{"compound": "cubic perovskite CsHgF3", "space_group": "Pm-3m", "system": "(100) surface, ending in HgF2 over CsF, from the bulk band edges", "method": "r²SCAN", "ionization potential [eV]": 6.1}
{"compound": "LuMn0.25V0.75O3", "space_group": "Pnma, #62", "system": "random mixed crystal", "method": "r²SCAN+U", "average sphere-integrated spin moment magnitude per V atom [Bohr magnetons]": 1.41, "average sphere-integrated spin moment magnitude per Mn atom [Bohr magnetons]": 3.74}
{"compound": "LaPdIn2", "space_group": "Cmcm, #63", "system": "(001) facet, terminated by In over LaPd", "method": "r²SCAN", "mean in-plane tensile surface stress [N/m]": 1.6}
{"compound": "RuP3", "space_group": "P-1", "method": "r²SCAN", "computed minimum vertical gap between the valence and conduction bands [eV]": 1.34}
{"compound": "layered perovskite strontium pyroniobate", "space_group": "Cmc21, #36", "system": "(010) facet, terminated by O over Sr, O and Nb, from the bulk band edges", "method": "HSE06", "ionization potential [eV]": 7.6}
{"compound": "SrYPd4In2", "space_group": "P-6m2, #187", "system": "(10-11) facet, terminated by Sr over Pd", "method": "r²SCAN", "vacuum work function [eV]": 2.8}
{"compound": "CsKZrS3", "space_group": "C2/c", "system": "Ba on Cs's site", "method": "r²SCAN+rVV10 with HSE06 band edges", "remark": "further charges may be stable", "N_unpaired (q = +1)": 0.00, "N_unpaired (q = 0)": 1}
{"compound": "RbNaLi6Si2O8", "space_group": "C2/m, #12", "system": "(001) facet, terminated by Rb over 2 O, from the bulk band edges", "method": "r²SCAN", "electron affinity (EA) [eV]": -1.5}
{"compound": "Dy3CoAlS7", "space_group": "P63, #173", "system": "(10-10) facet, terminated by a half-occupied layer of Co over S, S, S, Dy, Dy, S, AlS, Dy, S, S, S, S, Dy, AlS, S, Dy, Dy, S, S, S and 2 Co", "method": "r²SCAN", "surface formation energy [J/m^2]": 0.7}
{"compound": "Bi4SnTe7", "space_group": "P-3m1, #164", "system": "bismuth vacancy, site 2d at 1/3 2/3 0.16", "method": "r²SCAN+rVV10 with HSE06 band edges", "trap level Et − Ev (+1/-3) [eV]": 0.15, "trap depth Ec − Et (+1/-3) [eV]": 0.66}
{"compound": "scheelite-type scandium vanadate", "space_group": "I41/a, #88", "system": "(101) facet, terminated by ScO over O, from the bulk band edges", "method": "r²SCAN", "electron affinity (EA) [eV]": 4.0}
{"compound": "HoRh2Ge2", "space_group": "I4/mmm", "system": "(101) surface, ending in half a plane of Ho over Rh", "method": "r²SCAN", "mean in-plane tensile surface stress [N/m]": 0.1}
{"compound": "wurtzite magnesium telluride", "space_group": "P63mc, #186", "system": "(11-20) facet, terminated by MgTe over MgTe, from the bulk band edges", "method": "HSE06", "ionization potential [eV]": 6.4}
{"compound": "Ga4GeSb2Te", "space_group": "I-42m, #121", "system": "(110) facet, terminated by a half-occupied layer of Sb over Ga", "method": "r²SCAN+rVV10", "mean in-plane tensile surface stress [N/m]": 0.4}
{"compound": "Ca4Al2Si2O11", "space_group": "C2, #5", "system": "magnesium-on-aluminum substitution", "method": "r²SCAN with HSE06 band edges", "remark": "further charges may be stable", "zero-phonon energy for electron capture at a centre of charge 0 [eV]": 5.11, "Franck-Condon shift dFC for capture of an electron by a center of charge 0 [eV]": 1.37, "average phonon energy for electron capture in charge state 0 [meV]": 66, "lower-bound Huang-Rhys factor for capture of an electron by the defect with charge 0": 20.6, "classical barrier height Eb for radiationless electron capture at defect charge 0 [eV]": 2.54, "Eem (radiative e⁻ capture, initial charge 0) [eV]": 3.74}
{"compound": "Co2N", "space_group": "Pnnm", "system": "dilute O solute on N's site", "method": "r²SCAN", "remark": "with a chemical potential of 0.0 eV for the replaced atom", "impurity solution energy relative to its pure element [eV]": -1.01}